1. tetragonal TiAu (No. 123): r2SCAN meta-GGA calculated band gap 0.00 eV
2. TaPdPt (Ama2): r2SCAN meta-GGA states at the Fermi level 0.38 per eV per atom
3. Hf3NiRu2GaAl2 (Amm2): r2SCAN meta-GGA quadrupole coupling size (Ru) 85.8 MHz, highest NQR line (Ru) 25.5 MHz, field gradient Vzz (Ga) 3.76 ×10²¹ V/m², field gradient's asymmetry (Ga) 0.24, quadrupole coupling size (Ga) 15.5 MHz, highest NQR line (Ga) 7.85 MHz
4. trigonal BaSrCoF$_{6}$ (No. 163): r2SCAN+U electrons per atom (filled shells, Ba 5p) 5.9, band centre from the valence band top (filled shells, Ba 5p) -10.80 eV, electrons per atom (filled shells, Co 3d) 7.1, band centre from the valence band top (filled shells, Co 3d) -2.07 eV, electrons per atom (filled shells, F 2p) 5.8, band centre from the valence band top (filled shells, F 2p) -3.41 eV
5. monoclinic Te$_{3}$Se (No. 12): r2SCAN+rVV10 plasma frequency 9.01 eV, rms Fermi velocity 13.3 ×10⁵ m/s, resistivity times mean free path 8.41 ×10⁻¹⁶ Ω m², lowest plasma frequency 6.11 eV, highest plasma frequency 10.22 eV, resistivity times mean free path along best axis 6.89 ×10⁻¹⁶ Ω m²
6. tetragonal Ac$_{2}$ZrN$_{2}$S$_{2}$ (No. 139): r2SCAN meta-GGA field gradient Vzz (N) -3.91 ×10²¹ V/m², field gradient's asymmetry (N) 0.58, quadrupole coupling size (N) 1.93 MHz, highest NQR line (N) 1.73 MHz, field gradient Vzz (S) 0.66 ×10²¹ V/m², field gradient's asymmetry (S) 0.00
7. tetragonal Sc$_{2}$Al$_{2}$Ge$_{2}$C (No. 139): r2SCAN meta-GGA plasma frequency 2.65 eV, rms Fermi velocity 6.37 ×10⁵ m/s, resistivity times mean free path 47.0 ×10⁻¹⁶ Ω m², lowest plasma frequency 2.50 eV, highest plasma frequency 2.73 eV, resistivity times mean free path along best axis 44.0 ×10⁻¹⁶ Ω m²
8. tetragonal Fr$_{2}$AgCl$_{7}$ (No. 139): r2SCAN+rVV10 shifted to the HSE06 gap refractive index at long wavelengths 2.31, electronic permittivity 5.35, refractive index at 589 nm 3.06, birefringence at long wavelengths 0.095, birefringence at 589 nm 0.965, onset of direct absorption at 1 per μm 1.79 eV